Simulation summary

When PtMoTi$_{3}$ (Cmcm, orthorhombic) is calculated with DFT-LDA, the density of states within about 0.2 eV of the Fermi energy is 0.728 states/eV per atom.
When NbSnS2Se2 (C2/m) is calculated with r2SCAN meta-GGA, the density of states within about 0.2 eV of the Fermi energy is 0.414 states/eV per atom.
We ran mBEEF on the (110) surface of Y2ZnAl (Fm-3m) (10.0 Å film) and found that its density of states within about 0.2 eV of the Fermi energy is 0.827 states/eV per atom.
We ran HSE06 hybrid DFT on the (100) GaAgAu$_{2}$Ba surface (I$\bar{4}$m2, tetragonal) (thickness t = 4.4 Å) and found that its density of states within about 0.2 eV of the Fermi energy is 0.323 states/eV per atom.
We ran r2SCAN+rVV10 on the (11$\bar{2}$0) Ni$_{4}$PdCo$_{2}$ surface (R$\bar{3}$m, rhombohedral) (thickness t = 5.0 Å) and found that its density of states within about 0.2 eV of the Fermi energy is 0.927 states/eV per atom, its spin polarisation in the vicinity of the Fermi level is -61.26 % and its largest on-site spin moment is 2.156 μB.
We ran N12 on the (101) Ru$_{2}$LaSb$_{2}$ surface (I4/mmm, tetragonal) (thickness t = 4.1 Å) and found that its density of states within about 0.2 eV of the Fermi energy is 1.222 states/eV per atom.
When the (110) surface of AuCuIn (I4mm) (9.6 Å film) is calculated with DFT (PBEsol) (remark: doubtful), the density of states within about 0.2 eV of the Fermi energy is 0.310 states/eV per atom.
When Al$_{2}$AgAu$_{2}$Ca (P$\bar{3}$m1, trigonal) is calculated with DFT (PBEsol), the density of states within about 0.2 eV of the Fermi energy is 0.332 states/eV per atom.
When the (10$\bar{1}$0) RhRu$_{5}$ surface (R32, rhombohedral) (thickness t = 4.0 Å) is calculated with vdW-DF-C09, the density of states within about 0.2 eV of the Fermi energy is 1.608 states/eV per atom.
When a thin film exposing the (10$\bar{1}$0) face of Zn$_{3}$RhCa$_{2}$ (ca. 9 Å thick, in the ordered crystal's own setting, outermost Ca sites occupied by Sr) is calculated with optB88-vdW, the density of states within about 0.2 eV of the Fermi energy is 0.567 states/eV per atom.
When the (100) Ni$_{2}$CoMoSi$_{5}$ surface (I$\bar{4}$m2, tetragonal) (thickness t = 3.8 Å) is calculated with DFT (PBEsol), the density of states within about 0.2 eV of the Fermi energy is 0.883 states/eV per atom.
We ran BEEF-vdW on RhRuHf$_{2}$ (Fm$\bar{3}$m, cubic) and found that its density of states within about 0.2 eV of the Fermi energy is 0.762 states/eV per atom and its average Fermi velocity is 4.008 10⁵ m/s.
We ran EV93 on the (001) Ag$_{6}$Au$_{2}$Mn surface (C2/m, monoclinic) (thickness t = 18.1 Å) (remark: doubtful) and found that its density of states within about 0.2 eV of the Fermi energy is 0.340 states/eV per atom.
We ran r2SCAN+rVV10 on the (110) Al$_{4}$Ru$_{5}$Cr surface (P4/mmm, tetragonal) (thickness t = 8.4 Å) and found that its density of states within about 0.2 eV of the Fermi energy is 0.800 states/eV per atom, its spin polarisation in the vicinity of the Fermi level is 18.73 % and its largest on-site spin moment is 2.757 μB.
When the (101) ZnZr$_{2}$Mg$_{2}$ surface (I4/mmm, tetragonal) (thickness t = 9.3 Å) is calculated with r2SCAN meta-GGA, the density of states within about 0.2 eV of the Fermi energy is 0.886 states/eV per atom.
We ran HSE06 hybrid DFT on the (010) surface of Sc3Ta2NbC6 (C2/m) (9.5 Å film) and found that its density of states within about 0.2 eV of the Fermi energy is 0.093 states/eV per atom.
We ran HSE06 hybrid DFT on a thin film exposing the (110) face of RhTa$_{8}$ (approximately 14 Å thick, with V on the outermost Ta sites) and found that its density of states within about 0.2 eV of the Fermi energy is 0.507 states/eV per atom, its spin polarisation in the vicinity of the Fermi level is 33.55 % and its largest on-site spin moment is 2.328 μB.
We ran DFT-LDA on Cu$_{3}$AgCo$_{3}$ (R3m, rhombohedral) and found that its density of states within about 0.2 eV of the Fermi energy is 0.731 states/eV per atom, its spin polarisation in the vicinity of the Fermi level is -56.76 % and its largest on-site spin moment is 1.639 μB.
We ran HSE03 on the (11-20) surface of RuNiCu2 (R3m) (6.4 Å film) (remark: doubtful: the cells may be in different spin or electronic states, so their differences needn't come from the stated change) and found that its density of states within about 0.2 eV of the Fermi energy is 0.343 states/eV per atom.
When the (11$\bar{2}$0) Sc$_{2}$SbTe surface (P6$_{3}$/mmc, hexagonal) (thickness t = 10.2 Å) is calculated with HSE12s, the density of states within about 0.2 eV of the Fermi energy is 0.460 states/eV per atom.
We ran DFT (PBEsol) on the (110) GaCuHf$_{2}$ surface (Fm$\bar{3}$m, cubic) (thickness t = 6.9 Å) and found that its density of states within about 0.2 eV of the Fermi energy is 1.032 states/eV per atom.
We ran DFT (PBEsol) on the (10$\bar{1}$0) Al$_{2}$ZnY$_{3}$ surface (P$\bar{3}$m1, trigonal) (thickness t = 4.4 Å) and found that its density of states within about 0.2 eV of the Fermi energy is 0.889 states/eV per atom.
When the (001) surface of HfZr5In6 (Immm) (6.6 Å film) is calculated with DFT (PBEsol), the density of states within about 0.2 eV of the Fermi energy is 1.222 states/eV per atom.
When a thin film exposing the (110) face of Zn$_{4}$ScLa$_{5}$ (approximately 8 Å thick, with Hg on the outermost Zn sites) is calculated with vdW-DF-C09, the density of states within about 0.2 eV of the Fermi energy is 1.097 states/eV per atom.